Calculations on the C_{B}-C_{B} associate in c-BN (charge +1, spin 1/2, about Cs symmetry, nucleus: B with 4 N at 1.54 to 1.60 Å, 2.55 Å from the atom with the most spin, mean of 2 alike) with r2SCAN on HSE06 geometries yield a CQ(¹¹B) of 0.52 MHz and a ∫(ρ↑ − ρ↓) dV over the atom's Voronoi cell of 0.009 electrons.